DFT results

| formula | space group | case | functional | result | measured |
|---|---|---|---|---|---|
| MgPd$_{2}$As | - | (001) surface slab, about 8 Å thick (on the ordered crystal's own axes), with Cd for the outermost Mg | DFT (PBEsol) | density of states within about 0.2 eV of the Fermi energy 0.467 states/eV per atom | - |
| FePt | #12 | - | r2SCAN-L | density of states within about 0.2 eV of the Fermi energy 0.671 states/eV per atom; ⟨v$_{F}$⟩ 3.897 10⁵ m/s; electron spin polarization in an energy window around E$_{F}$ -54.95 %; maximum local spin moment 2.951 Bohr magnetons | FePt (CuAuI type, P4/mmm): ordered moment = 2.8 μB (for Fe, 300 K, ordered, moment parallel to c, neutron diffraction) |
| Pt$_{3}$Cu$_{2}$(110) surface | #83 | 17.2 Å film | rev-vdW-DF2 | density of states within about 0.2 eV of the Fermi energy 0.965 states/eV per atom | - |
| MnFe$_{3}$Co$_{2}$ | #65 | - | hybrid DFT (HSE06) | density of states within about 0.2 eV of the Fermi energy 0.206 states/eV per atom; electron spin polarization in an energy window around E$_{F}$ -7.59 %; maximum local spin moment 3.681 Bohr magnetons | - |